DFT results

Cl-for-Ir substitution at the coincidence-site-lattice interface of IrAl(110) with O-terminated α-quartz SiO2(0001) (1 solute per 1.27 nm², 10:6 surface unit cell match, twist angle 0°, SiO2 strain 1.4% and -0.6%) was studied in r2SCAN meta-GGA (remark: not checked against measurements; an idealized interface, with no sites tried inside the SiO2; the partner has distorted; the host has moments that may be an artifact; the fracture surfaces are metastable; a lower, rearranged form isn't counted; the conductor would break within itself first; the bare oxygen-rich face may have a lower form), where its substitutional-solute segregation energy to the IrAl fracture surface from bulk IrAl (negative for favorable segregation) equals -7.58 eV.